the reaction Ni(dmap)* + H* → Ni* + Hdmap* on Si-terminated NiSi2(111) (Hdmap: 1-dimethylamino-2-propanol, dmap: 1-dimethylamino-2-propoxide) was studied in harmonic transition-state theory on rev-vdW-DF2 (remark: this method missed its lab check on barriers; the saddle is only one stage's, and another may be higher; DFT didn't follow the whole path), where its log10 of the forward rate constant in s⁻¹ at 200 °C, per site at unit coverages equals -7.1, its log10 of the forward rate constant in s⁻¹ at 300 °C, per site at unit coverages equals -3.2, its log10 of the forward rate constant in s⁻¹ at 400 °C, per site at unit coverages equals -0.5 and its log₁₀(k_−1/s⁻¹), reverse step, per site with θ = 1 for each reacting adsorbate, T = 300 °C equals 7.6.
Within scalar-relativistic PBE0, the Mg–Hg pair (neutral atoms, isolated) (lowest electronic state found, spin-unrestricted) (remark: unlike r2SCAN's) is found to have a net unpaired electron count at an internuclear distance of 1.5 Å of 0.00.
The reaction N-H* + MoCl5 → N-MoCl4* + HCl at a full inhibitor layer of HCOOH (bound by HCOOH + NH2* → CHO2* + NH3; 4.3 per nm²), less one molecule per cell, on amorphous Si<sub>3</sub>N<sub>4</sub> surface with 4.3 NH<sub>2</sub> nm⁻² and 4.3 NH nm⁻² (1.16 nm² cell, gas at 10 Pa) was studied in transition-state theory on r2SCAN+rVV10 (remark: not checked against measurements; its edge-sharing tetrahedra may be unusually reactive; one patch of a glass that a learned potential made; the slab has a lower form; with estimated vibrations), where its lg(r<sub>net</sub> / s⁻¹) per site, competing pathways excluded, T = 250 °C equals -0.9, its lg(r<sub>net</sub> / s⁻¹) per site, competing pathways excluded, T = 400 °C equals -0.8 and its lg(r<sub>net</sub> / s⁻¹) per site, competing pathways excluded, T = 550 °C equals -0.8.
Within PBEsol on r2SCAN+rVV10 geometries, La in place of Hf at the 180° domain wall on (100) in polar orthorhombic (Pca21) Hf0.5Zr0.5O2 (with the tetragonal pattern reversed and the polar layers in register, cations ordered in planes that alternate along c, charge -1, defect at (0, 0, 0) of the non-polar parent's cell, one defect per 51 Å² of wall) (remark: not checked against measurements; the wall slides freely from some places; uncorrected for its images' field, which can attract the wall) is found to have a defect-to-DW binding energy (positive means attraction) of 0.342 eV.
the reaction Co(EtCp)* + H* → Co* + EtCpH* on Al/Co-terminated CoAl(110) (EtCpH: 1-ethylcyclopentadiene) was studied in rev-vdW-DF2 (remark: this method missed its lab check; the saddle is only one stage's, and another may be higher; DFT didn't follow the whole path), where its activation energy relative to the separately adsorbed reactants equals 2.01 eV.
Within r2SCAN, S-for-Ni substitution at the Σ5 (310)[001] symmetric tilt grain boundary in NiAl of CsCl type (substituting on the most compressed Ni site, one solute atom per 0.78 nm²) (remark: not checked against measurements; the solute relaxes over 1 Å off that site) is found to have an energy of the segregated solute minus that of the solute on a substitutional site in bulk NiAl of -0.97 eV.
An O atom (bonded to 3 In; 2.59 Å from the defect) at an O vacancy holding one H (charge -1; as H on metal; the missing O was bonded to 4 In; nearest metals In at 1.8 Å, In at 2.0 Å, In at 2.6 Å, In at 2.8 Å and In at 3.4 Å) in amorphous multicomponent oxide with In, Ga and Zn cations in a mole ratio of 4:1:1 was studied in r2SCAN (remark: not checked against measurements; a learned potential made the glass; it may ionize in a larger cell; metals trap two of the electrons, and in HSE06 such forms are almost never as stable as charge +1; without the cell's charged background, about 0.2 eV higher per unit of positive charge; with the core hole its sign may differ), where its ΔE<sub>B</sub>(O 1s, initial state) with respect to the pristine-film O average equals -0.34 eV and its O 1s binding energy shift without final-state effects, relative to the same atom in the absence of the defect equals -0.13 eV.
Within r2SCAN, an O atom (bonded to 1 In, 1 Ga and 1 Zn; 2.58 Å from the defect) at interstitial H (charge -1; as H on metal; nearest metals Zn at 1.6 Å, In at 1.8 Å, Zn at 3.0 Å, Ga at 3.2 Å and In at 3.3 Å) in amorphous InGaZnO4 (cooled at 270 K/ps) (remark: such values missed their lab check; a learned potential made the glass; usually not the lowest form at this charge; includes a lasting rearrangement of the glass) is found to have an electric quadrupole coupling constant C_Q of the O-17 nucleus of 5.45 MHz and an electric field gradient asymmetry parameter of 0.15.
the precursor complex in the gas-phase ligand metathesis of MoF<sub>6</sub> with AlH(CH<sub>3</sub>)<sub>2</sub> giving MoHF<sub>5</sub> and Al(CH<sub>3</sub>)<sub>2</sub>F (singlet) was studied in ωB97X-D3(BJ), where its Al-F internuclear distance for the bond formed in going from reactants to products equals 2.21 angstrom and its Mayer bond order of the Al–F bond formed in the reaction equals 0.13.
the gas-phase reaction Fe(cod)(CO)3 → Fe(cod)(CO)2 + CO (cod: 1,5-cyclooctadiene) was studied in a collision-limit estimate on r2SCAN-D4//PBE0-D3(BJ) (remark: not checked against measurements), where its upper bound on log10(k∞/s⁻¹) at 200 °C equals 0.5, its upper bound on log10(k∞/s⁻¹) at 300 °C equals 3.7 and its upper bound on log10(k∞/s⁻¹) at 400 °C equals 6.0.
Within r2SCAN+rVV10, layered h-GaN (constrained flat) with 25% Sc on the cation sublattice and the dopants successively filling adjacent c-planes (stress-free, Ga36Sc12N48 cell) is found to have an average Bader charge per Sc atom of 1.88 e, an average Bader charge per Ga atom of 1.69 e and an average Bader charge per N atom of -1.74 e.
Within r2SCAN+rVV10, HfCl4 adsorbed on a full inhibitor layer of 1,3-dimethylimidazol-2-ylidene (bound by IMe → C5H7N2* + ½ H2; 3.4 per nm²) on bare Cu(111) (1.48 nm² cell) (remark: not checked against measurements; the adsorbed precursor has a lower state, perhaps behind a barrier) is found to have a non-dissociative adsorption energy (negative if bound) of -0.76 eV.
An In atom (bonded to 6 O; 3.39 Å from the defect) at interstitial H (charge -1; as H on metal; nearest metals Zn at 1.7 Å, In at 1.8 Å, In at 2.7 Å, Zn at 3.3 Å and In at 3.4 Å) in amorphous multicomponent oxide with In, Ga and Zn cations in a mole ratio of 1:3:6 was studied in r2SCAN (remark: such values missed their lab check, which had only other elements; a learned potential made the glass; usually not the lowest form at this charge), where its ¹¹⁵In C_Q equals -215 MHz and its electric field gradient asymmetry parameter equals 0.59.
Within r2SCAN, a Zn atom (bonded to 4 O; 3.87 Å from the defect) at an O vacancy (charge +2; the missing O was bonded to 1 In, 1 Ga and 2 Zn; nearest metals Ga at 2.0 Å, Zn at 2.1 Å, Zn at 2.6 Å, In at 2.7 Å and Zn at 3.2 Å) in amorphous In-Ga-Zn oxide (In:Ga:Zn = 1:1:4) (remark: not checked against measurements; a learned potential made the glass; includes a lasting rearrangement of the glass; without the cell's charged background, about 0.2 eV higher per unit of positive charge; with the core hole its sign may differ) is found to have a ΔE<sub>B</sub>(Zn 1s, initial state) with respect to the pristine-film Zn average of 0.04 eV and a Zn 1s binding energy shift without final-state effects, relative to the same atom in the absence of the defect of 0.28 eV.
Within r2SCAN+rVV10, polar orthorhombic (Pca21) HfO2 with B on 6.25% of the cation sites and compensating vacancies on 1.56% of the O sites (stress-free, one quasi-random Hf30B2O63 cell) is found to have a mean strain-clamped static permittivity, electronic plus ionic of 20.9, a clamped static relative permittivity along a (long axis) of 18.3, a static dielectric constant along b at fixed strain of 21.8 and an ε<sub>33</sub>^S (static, polar axis c) of 22.6.
Within r2SCAN, S-substituted InAs (F-43m, 3.12% S occupancy on the As site, 5.6×10²⁰ cm⁻³) (periodic array of neutral dopants, at the undoped r2SCAN+rVV10 lattice, no spin-orbit coupling) (remark: not checked against measurements) is found to have a penetration of the Fermi level into the rigid conduction band of the undoped host filled with as many electrons of 1.313 eV and a density of states at E<sub>F</sub> with the host bands unperturbed and E<sub>F</sub> shifted to give the same electron concentration of 3.1e+21 per eV per cm³.
Within HSE06, a Br<sub>Te</sub> center in alpha-GeTe is found to have a d<sub>min</sub>(Br–Ge), q = +1 of 2.92 angstrom and a displacement of Br from the lattice site in charge state +1 of 0.20 angstrom.
The reaction Mo(NtBu)2(NMe2)* + H2 → MoH(NtBu)2* + HNMe2 on amorphous SiO2 with 4.1 OH per nm², carrying the product of O-H* + Mo(NtBu)2(NMe2)2 → O-Mo(NtBu)2(NMe2)* + HNMe2 (1.45 nm² cell, gas at 10 Pa) was studied in transition-state theory on r2SCAN+rVV10 (remark: not checked against measurements; one patch of a glass that a learned potential made; the slab has a lower form), where its Arrhenius activation energy of the reaction from the adsorbed state at 250 °C equals 1.20 eV, its log10(A / s⁻¹) for the reaction from the adsorbed state at 250 °C equals 10.2, its decadic logarithm of the rate coefficient in s⁻¹ for reaction out of the adsorbed state at 250 °C equals -1.4, its log10 of the backward rate constant (s⁻¹) at 250 °C equals 2.2, its Arrhenius-form activation energy for release of the gaseous product from the surface at 250 °C equals 0.90 eV and its log10 of the pre-exponential factor for product desorption in s⁻¹ at 250 °C equals 17.4.
Within LAK ΔSCF on r2SCAN geometries, a Zr atom (bonded to 6 O at 2.06 to 2.38 Å; 2.1 Å from the defect's centre; 2.8 Å into the orthorhombic Hf0.5Zr0.5O2 from the electrode's outer plane that the polarization points away from) at an O vacancy (3.8 Å into the orthorhombic Hf0.5Zr0.5O2 from the electrode's outer plane that the polarization points away from) in a stack of orthorhombic Hf<sub>0.5</sub>Zr<sub>0.5</sub>O<sub>2</sub> slab between the (111) surfaces of two TiN electrodes, with a further 5.6 O atoms per square nanometre (remark: atoms' shifts narrowly missed their lab check; one small model of the interface; the oxide has a head-to-head domain wall; without the defect, a final state screened by an electron from the metal, up to 1 eV under the poorly screened one; a final state screened by an electron from the metal, up to 1 eV under the poorly screened one) is found to have a Zr 3d binding energy shift with respect to the same atom without the defect of -0.47 eV.
Within ωB97M-V/C-PCM//B3LYP-D4 with no outer waters and a literature proton hydration energy, the aqueous equilibrium C4H5O4⁻ ⇌ C4H4O4²⁻ + H⁺ (ligand, in any protonation state: succinate) (remark: the same calculation in ωB97M-V/SMD missed its lab check) is found to have a −log K<sub>a</sub> at 25 °C of 11.5.
Within ωB97M-V//ωB97X-D3(BJ), gaseous SiH2(iBu) (name: dihydrido(isobutyl)silicon) is found to have an adiabatic EA of 1.31 eV.
the gas-phase ion-pair formation e⁻ + TiCpBr → TiCp⁺ + Br⁻ + e⁻ was studied in B2GP-PLYP-D3(BJ)//ωB97X-D3(BJ) (remark: not checked against measurements), where its minimum energy thermochemically required for the reaction at 0 K equals 7.19 eV.
HCO* → CO* + H* on the Si/Ti-terminated C54-TiSi<sub>2</sub>(131) surface (lattice parameters a < b < c) was studied in harmonic transition-state theory on RPBE//rev-vdW-DF2, where its log10 of the forward rate constant in s⁻¹ at 200 °C equals 7.5, its log10 of the forward rate constant in s⁻¹ at 300 °C equals 8.5, its log10 of the forward rate constant in s⁻¹ at 400 °C equals 9.3 and its log₁₀(k_−1/s⁻¹), reverse step, per site with θ = 1 for each reacting adsorbate, T = 300 °C equals 9.7.
Within r2SCAN, an As<sub>P</sub> center in cubic GaP (neutral) is found to have an As–Ga distance to the 4 nearest Ga neighbors of 2.43 angstrom and a harmonic arsenic–gallium stretch constant for the 4 closest gallium atoms of 6.6 eV/Å².